Simulation summary

Co$_3$KO$_6$ (space group No. 25); r²SCAN; formation energy -1.34 eV/atom